First-principles data

formula  space group  method  computed largest spacing between adjacent energy levels near the Fermi level [eV]  computed ε(lowest unoccupied) − ε(highest occupied) [eV]
AgNCO  P21/m  HSE06+D3  4.481  4.481